When the aqueous cleavage of the Si-O bond of Si(OSiH3)(OH)2-OSiH3 (a cluster model of SiO2) by two HF (3 further explicit waters, etchant at 1 mol/L, its parts already together, associative path) is calculated with ωB97M-V/SMD//B3LYP-D4 (remark: this method missed its lab check), the Gibbs free energy of activation ΔG‡ at 25 °C for the greatest climb from the reactants or any previously reached minimum is 60.6 kJ mol⁻¹ and the log₁₀(k_TST/s⁻¹) per bond (25 °C, [preassociated etchant] = 1 M) is 2.2. We ran transition-state theory on optB88-vdW//r²SCAN+rVV10 on the reaction C4H10O3P* + H2 → BuPO3H2 + H* at a full inhibitor layer of butylphosphonic acid (bound by BuPO3H2 → PC4H10O3* + ½ H2; 5.4 per nm²) on clean Cu(111) (1.48 nm² surface unit cell, gas-phase pressure of 10 Pa) (remark: r2SCAN+rVV10 missed its lab check on layers' densities and losses) and found that its Arrhenius activation energy for desorption of the gaseous product at 250 °C is 1.85 eV and its decadic logarithm of the rate constant for release of the gaseous product from the surface in s⁻¹ at 250 °C is 3.5.